DFT results

* monoclinic O7 Sc1 Si2 Y1 (C2), Al-for-Si substitution, site fraction 1/6: vdW-DF-cx theoretical largest spacing between adjacent energy levels near the Fermi level 4.519 eV, theoretical gap between the highest occupied and lowest unoccupied levels 0.113 eV
* tetragonal C2 Hf1 Ti1 (P4/mmm), neutral Ti vacancy defect, 32-atom supercell, elemental reference states: GGA-PBEsol E_form 8.73 eV
* monoclinic Ga₂O₃(100) surface, d_slab = 6.0 Å: MACE-MPA-0 (machine-learned potential) surface energy σ 0.39 J/m^2
* orthorhombic Mo1 W3(010) surface (Cmmm), d_slab = 8.9 Å: r²SCAN (remark: doubtful: it includes the strain energy of another functional's geometry) surface energy σ 3.35 J/m^2
* orthorhombic O4 Si1 Ti1 (Cmmm): GGA-PBEsol (remark: doubtful: it includes the strain energy of another functional's geometry) ΔHf -2.92 eV per atom
* tetragonal H1 La1 S1 (P4/nmm): GGA-PBE C44 44.11 GPa, Poisson's ratio (Hill) 0.270, longitudinal sound speed in the polycrystalline material 4.911 km s⁻¹, aggregate shear-wave velocity VS 2.755 km s⁻¹, Debye temperature derived from elastic moduli 347.1 K
* In1 Sb1, (101̄0)-cut slab, thickness ≈ 12 Å, As substituted for the outermost Sb: PBE+D3 electron affinity χ 4.12 eV
* monoclinic Ga1 In1 N2 (Cm): HSE (remark: doubtful: it includes the strain energy of another functional's geometry) ΔE_mix vs. P63mc InN and P63mc GaN 23.63 meV per atom
* cubic Cs1 K1 O1(110) surface (F4̄3m), d_slab = 7.0 Å: HSE06@PBE theoretical VBM–CBM gap 2.19 eV
* trigonal S1 Se2 Sn3(101̄0) surface (P3̄m1), d_slab = 10.8 Å: LDA (remark: doubtful: it includes the strain energy of another functional's geometry) surface energy σ 0.49 J/m^2
* hexagonal Ta1 Te2 (P6₃/mmc), two-dimensional (2D) nanosheet, number of layers: 4: optB88-vdW DOS within ~0.2 eV of EF 0.660 states/eV per atom
* trigonal Co1 Ni1 Si6 Ti1 (P3m1), Ru-for-Co substitution, site fraction 1/4: PET-OMat-S (machine-learned potential) substitution energy 0.69 eV
* tetragonal Ba4 O12 Sn2 Ti1 Zr1 (I4/mmm): MACE-MPA-0+D3(BJ) (machine-learned potential) Hill shear modulus 88.20 GPa, VRH-averaged elastic modulus E 220.6 GPa, ω_max(Γ) of the simulation cell 733.4 cm-1, ΔE_mix vs. P4/mmm Ba₂TiSnO₆ and P4/mmm Ba₂ZrSnO₆ -1.541 meV per atom
* trigonal C3 Si2 Sn1 (P3m1): LDA atomic volume 11.7 Å³/atom
* monoclinic Al1 Ga1 In2 O6 (Cm): GGA-PBEsol atomic volume 11.4 Å³/atom
* tetragonal Pb1 S2 Sn1(110) surface (P4/mmm), d_slab = 5.8 Å: GGA-PBE electron affinity χ 2.84 eV